{"compound": "Ga-As bond breaking by H2O in the water-solvated Ga(OH)₂(H₂O)-AsH₂ cluster model of GaAs", "system": "hydrolysis in pure water, 3 additional explicit water molecules", "method": "DLPNO-CCSD(T)/CBS//B3LYP-D4 plus ωB97M-V/SMD solvation", "remark": "this method missed its lab check; the metal has fewer neighbors than in many solids, so may react far more easily than its film; the metal may hold too few waters; ωB97M-V's barriers on metals are below measured ones", "log10 of the pseudo-first-order Eyring rate constant per bond in s⁻¹ at 25 °C in pure water": -2.4}
{"compound": "Si-C bond rupture in the SiF₃-CH₂OH model cluster by acid hydrolysis with H₃O⁺(aq), representing a pristine or plasma-processed low-k film", "system": "3 extra explicit H2O, [etchant] = 1 M, associative pathway", "method": "ωB97M-V/C-PCM//B3LYP-D4", "remark": "this method missed its lab check; the change with temperature is unreliable; probably too high, as the hydronium must stay beside the bond", "lg(k/s⁻¹) per bond from Eyring theory at 80 °C and c(etchant) = 1 mol/L": -16.3, "lg(k/s⁻¹) per bond from Eyring theory at 160 °C and c(etchant) = 1 mol/L": -13.0}
{"compound": "H₂SO₄-mediated Ga–O bond scission in the Ga₂O₃ model cluster Ga(OH)₂(H₂O)-OGa(OH)₂(H₂O) in water", "system": "1 M pre-complexed etchant, +3 explicit H2O, new metal-ligand bond forms first", "method": "PBE0-D3(BJ)/SMD//B3LYP-D4", "remark": "this method missed its lab check; the change with temperature is unreliable; the metal has fewer neighbors than in many solids, so may react far more easily than its film; the metal may hold too few waters; ωB97M-V's barriers on metals are below measured ones; forms with a further bridge, which can be much lower, were left out", "log10(k_Eyring/s⁻¹) per bond at 80 °C with 1 mol/L pre-associated etchant": 5.5, "log10(k_Eyring/s⁻¹) per bond at 160 °C with 1 mol/L pre-associated etchant": 6.8}
{"compound": "the aqueous cleavage of the Ge-Si bond of Ge(SiH3)(OH)2-SiH3 (a cluster model of SiGe) by HF2⁻", "system": "6 further explicit waters, etchant at 1 mol/L, associative path", "method": "ωB97M-V/C-PCM//B3LYP-D4", "remark": "this method missed its lab check; the change with temperature is unreliable; ωB97M-V's barriers for Ge and SiGe are far above those from measured etch rates", "lg(k/s⁻¹) per bond from Eyring theory at 80 °C and c(etchant) = 1 mol/L": -8.9}